At the HSE06 on r2SCAN geometries level, an O atom (bonded to 4 Zn; 3.26 Å from the defect) at an O vacancy holding two H (charge 0; as two H on metals; the missing O was bonded to 4 Zn; nearest metals Zn at 2.0 Å, Zn at 2.1 Å, Zn at 2.4 Å, Zn at 2.8 Å and Zn at 2.9 Å) in amorphous Ga-Zn mixed oxide with a molar Ga-to-Zn ratio of 1:5 (remark: such values missed their lab check; a learned potential made the glass; includes a lasting rearrangement of the glass) shows a quadrupole coupling C_Q of ¹⁷O of 2.09 MHz. At the r2SCAN level, an O atom (bonded to 3 In; 3.58 Å from the defect) at an O vacancy (charge 0; the missing O was bonded to 4 In; nearest metals In at 1.7 Å, In at 2.4 Å, In at 2.5 Å, In at 2.8 Å and Zn at 3.7 Å) in amorphous In-Zn mixed oxide with a molar In-to-Zn ratio of 2:1 (remark: such values missed their lab check; a learned potential made the glass; includes a lasting rearrangement of the glass) shows a quadrupole coupling C_Q of ¹⁷O of 6.12 MHz and a field-gradient asymmetry η of 0.43. At the HSE06 on r2SCAN geometries level, an O atom (neighbours Zn at 1.87 Å (which has 4 O), Zn at 2.05 Å (4 O), In at 2.12 Å (6 O), In at 2.13 Å (6 O); 3.88 Å from the defect) at an O vacancy holding one H (charge +1; as H on metal; the missing O was bonded to 5 Zn; nearest metals Zn at 1.9 Å, Zn at 2.0 Å, Zn at 2.1 Å, Zn at 2.4 Å and Zn at 2.5 Å) in amorphous In-Zn mixed oxide with a molar In-to-Zn ratio of 1:2 (remark: such values missed their lab check; a learned potential made the glass) shows a quadrupole coupling C_Q of ¹⁷O of -1.34 MHz and a field-gradient asymmetry η of 0.70. According to r2SCAN, an O atom (bonded to 3 Ga; 3.52 Å from the defect) at an O vacancy holding one H (charge +1; as H on metal; the missing O was bonded to 1 In and 3 Ga; nearest metals Ga at 1.9 Å, Ga at 1.9 Å, Ga at 2.2 Å, In at 2.3 Å and Ga at 3.4 Å) in amorphous In-Ga mixed oxide with a molar In-to-Ga ratio of 1:2 (remark: such values missed their lab check; a learned potential made the glass; the sign means little, as η is near 1) has a quadrupole coupling C_Q of ¹⁷O of -3.35 MHz and a field-gradient asymmetry η of 0.92. At the r2SCAN with semicore states level, an O atom (bonded to 2 Ga and 1 Zn at 1.82 to 2.06 Å) in amorphous Ga-Zn mixed oxide with a molar Ga-to-Zn ratio of 1:1 (defect-free, quenched sample 4) (remark: such values missed their lab check; a learned potential made the glass) shows a quadrupole coupling C_Q of ¹⁷O of 6.01 MHz. At the r2SCAN level, an O atom (bonded to 1 In, 2 Ga and 1 Zn; 3.59 Å from the defect) at an O vacancy (charge 0; the missing O was bonded to 1 In, 1 Ga and 1 Zn; nearest metals In at 1.8 Å, Ga at 2.0 Å, Zn at 2.2 Å, In at 3.3 Å and In at 3.5 Å) in non-crystalline In–Ga–Zn oxide with [In]:[Ga]:[Zn] = 2:3:1 (remark: such values missed their lab check; a learned potential made the glass; includes a lasting rearrangement of the glass) shows a quadrupole coupling C_Q of ¹⁷O of -3.18 MHz and a field-gradient asymmetry η of 0.89. According to LAK on r2SCAN geometries, an O atom (bonded to 2 In, 1 Ga and 1 Zn; to 1 In, 1 Ga and 1 Zn without the defect; 3.23 Å from the defect) at interstitial H (charge -1; as a hydroxyl; nearest metals In at 2.6 Å, In at 2.6 Å, In at 2.6 Å, Ga at 2.7 Å and Zn at 2.9 Å) in non-crystalline In–Ga–Zn oxide with [In]:[Ga]:[Zn] = 5:1:6 (remark: such values missed their lab check; a learned potential made the glass; it may ionize in a larger cell; metals trap two of the electrons, and in HSE06 such forms are almost never as stable as charge +1; includes a lasting rearrangement of the glass) has a quadrupole coupling C_Q of ¹⁷O of 2.30 MHz. At the r2SCAN level, an O atom (bonded to 3 Ga; 3.08 Å from the defect) at an O vacancy (charge 0; the missing O was bonded to 2 Ga and 1 Zn; nearest metals Ga at 1.4 Å, Zn at 1.7 Å, Ga at 1.8 Å, Zn at 3.3 Å and Ga at 3.5 Å) in amorphous Ga-Zn mixed oxide with a molar Ga-to-Zn ratio of 2:1 (remark: such values missed their lab check; a learned potential made the glass) shows a quadrupole coupling C_Q of ¹⁷O of 4.15 MHz and a field-gradient asymmetry η of 0.77. At the r2SCAN level, an O atom (bonded to 3 In; 2.54 Å from the defect) at an O vacancy holding two H (charge 0; as two H on metals; the missing O was bonded to 1 In, 1 Ga and 1 Zn; nearest metals Ga at 1.8 Å, Zn at 1.9 Å, In at 2.2 Å, Ga at 3.2 Å and Ga at 3.5 Å) in non-crystalline In–Ga–Zn oxide with [In]:[Ga]:[Zn] = 3:2:1 (remark: such values missed their lab check; a learned potential made the glass) shows a quadrupole coupling C_Q of ¹⁷O of 5.74 MHz and a field-gradient asymmetry η of 0.08. According to HSE06 on r2SCAN geometries, an O atom (of a hydroxyl; neighbours Ga at 1.91 Å (which has 4 O), Ga at 2.05 Å (6 O), Ga at 2.30 Å (6 O); H at 0.976 Å; 0.98 Å from the defect) at interstitial H (charge +1; as a hydroxyl; nearest metals Ga at 2.3 Å, Ga at 2.4 Å, Ga at 2.7 Å, Ga at 2.7 Å and Ga at 3.0 Å) in amorphous Ga2O3 (remark: such values missed their lab check; a learned potential made the glass; the sign means little, as η is near 1) has a quadrupole coupling C_Q of ¹⁷O of -5.65 MHz and a field-gradient asymmetry η of 0.99. According to LAK on r2SCAN geometries, an O atom (bonded to 3 In and 1 Ga; 3.32 Å from the defect) at an O vacancy holding two H (charge +2; as one H on metal and a hydroxyl; the missing O was bonded to 2 In and 2 Ga; nearest metals Ga at 1.9 Å, In at 2.2 Å, In at 2.3 Å, Ga at 3.3 Å and Ga at 3.5 Å) in amorphous In-Ga mixed oxide with a molar In-to-Ga ratio of 2:1 (remark: such values missed their lab check; a learned potential made the glass; the sign means little, as η is near 1) has a quadrupole coupling C_Q of ¹⁷O of 1.82 MHz. According to r2SCAN, an O atom (bonded to 3 In and 1 Zn; 2.69 Å from the defect) at an O vacancy with one H 3.4 Å away (charge -1; as H on metal; the missing O was bonded to 3 In and 1 Zn; the metals nearest to the vacant site are In at 1.7 Å, In at 2.0 Å, In at 2.4 Å, In at 2.5 Å and Zn at 3.7 Å) in amorphous In-Zn mixed oxide with a molar In-to-Zn ratio of 5:1 (remark: such values missed their lab check; a learned potential made the glass; the structure isn't a minimum in HSE06; it may ionize in a larger cell; metals trap two of the electrons, and in HSE06 such forms are almost never as stable as charge +1) has a quadrupole coupling C_Q of ¹⁷O of -1.80 MHz and a field-gradient asymmetry η of 0.78. According to r2SCAN with semicore states, an O atom (bonded to 2 Ga at 1.79 to 1.82 Å) in amorphous In-Ga mixed oxide with a molar In-to-Ga ratio of 1:5 (defect-free, quenched sample 5) (remark: such values missed their lab check; a learned potential made the glass; the sign means little, as η is near 1) has a quadrupole coupling C_Q of ¹⁷O of 4.79 MHz. At the LAK on r2SCAN geometries level, an O atom (bonded to 1 In, 1 Ga and 1 Zn; 3.73 Å from the defect) at an O vacancy with one H 2.9 Å away (charge -1; as H on metal; the missing O was bonded to 1 Ga and 2 Zn; the metals nearest to the vacant site are Ga at 1.5 Å, Zn at 1.7 Å, Zn at 1.8 Å, Zn at 2.7 Å and Ga at 3.3 Å) in non-crystalline In–Ga–Zn oxide with [In]:[Ga]:[Zn] = 1:3:6 (remark: such values missed their lab check; a learned potential made the glass; metals trap two of the electrons, and in HSE06 such forms are almost never as stable as charge +1) shows a quadrupole coupling C_Q of ¹⁷O of 4.50 MHz. At the r2SCAN with semicore states level, an O atom (bonded to 3 In and 1 Ga at 1.85 to 2.52 Å) in amorphous In-Ga oxide (In:Ga = 3:1) (defect-free, quenched sample 7) (remark: such values missed their lab check; a learned potential made the glass; the sign means little, as η is near 1) shows a quadrupole coupling C_Q of ¹⁷O of 3.20 MHz. According to HSE06 on r2SCAN geometries, an O atom (bonded to 1 In, 1 Ga and 2 Zn; 3.85 Å from the defect) at an O vacancy holding two H (charge +2; as one H on metal and a hydroxyl; the missing O was bonded to 3 Ga; nearest metals Ga at 1.5 Å, Zn at 2.9 Å, Ga at 3.0 Å, Ga at 3.0 Å and Ga at 3.0 Å) in non-crystalline In–Ga–Zn oxide with [In]:[Ga]:[Zn] = 1:4:1 (remark: such values missed their lab check; a learned potential made the glass; includes a lasting rearrangement of the glass) has a quadrupole coupling C_Q of ¹⁷O of -2.62 MHz.